HSE06 run on ordered CdBr1.5Cl1.5 in C2, #5 (remark: doubtful: it includes the strain energy of another functional's geometry) finished: enthalpy of mixing ΔH_mix from the C2 end members CdBr3 and CdCl3 = -19.36 meV/atom